First-principles data

Within r2SCAN shifted to the HSE06 gap, Cu2Sr3O4F2 (I4/mmm) is found to have a static refractive index n(0) of 2.09, a high-frequency dielectric constant of 4.35, a refractive index at 589 nm of 2.24, a long-wavelength birefringence of 0.470, a birefringence at 589 nm of 0.652 and a V-number of 7.7.

Within r2SCAN, Pb3ZnLa5 (P6_3/mcm) is found to have a site-resolved magnetic moment (Zn) of 0.11 Bohr magnetons and a site-resolved magnetic moment (Pb) of -0.06 Bohr magnetons.

PdNi5P2 (Immm) was studied in r2SCAN, where its shear modulus equals 63.5 GPa, its elastic modulus equals 172 GPa, its lateral contraction ratio ν equals 0.35, its D_calc equals 8.23 g cm⁻³, its bulk modulus of elasticity equals 191 GPa and its universal anisotropy index (5G_V/GR + KV/KR − 6) equals 1.1.

Within r2SCAN, ZnRh2Sr2 (Immm) is found to have a reflectance dip wavelength of 480 nm and a reflectivity at the dip wavelength of 42 %.

UO2(NO3)2·6H2O (Cmc21) was studied in r2SCAN+rVV10, where its electron density-of-states effective mass equals 45 m0, its effective density of states in the conduction band at 300 K equals 7.6e+21 per cm³, its energy of the next conduction band above the lowest one equals 0.00 eV, its valence-band hole effective mass equals 41 m0, its valence band DOS mass equals 17 m0 and its VB effective density of states at 300 K equals 1.7e+21 per cm³.

Within HSE06, Rb3LiSi4 (Pnma) is found to have a theoretical Eg (direct) of 1.96 eV and a theoretical fundamental gap including spin–orbit effects of 1.96 eV.

TcSrTeO6 (P312) was studied in r2SCAN, where its theoretical electronic band gap equals 1.67 eV.

Ag2ClF2 (Fddd) was studied in r2SCAN, where its hole mass along the b-axis equals 1.4 m0, its a-axis hole effective mass equals 2.4 m0 and its hole effective mass along [001] equals 15 m0.